Computed values

## ScGaIn$_6$Al$_2$N$_{10}$ (space group C2, monoclinic)
DFT-LDA results
remark: doubtful: it includes the strain energy of another functional's geometry
enthalpy of mixing ΔH$_{mix}$ from the Imm2 end members ScIn$_3$AlN$_5$ and GaIn$_3$AlN$_5$: 2.791 meV/atom